Crystal; System; Functional; Remark; ¹⁷O quadrupolar coupling constant C_Q [MHz]
InGaZnO4 in the amorphous phase; "O atom (bonded to 1 In, 1 Ga and 2 Zn; 3.15 Å from the defect) at interstitial H (charge -1; as H on metal; nearest metals Ga at 1.6 Å, Zn at 1.7 Å, In at 2.9 Å, Zn at 3.0 Å and Zn at 3.5 Å)"; HSE06 on r2SCAN geometries; "such values missed their lab check; a learned potential made the glass; usually not the lowest form at this charge; includes a lasting rearrangement of the glass"; -2.48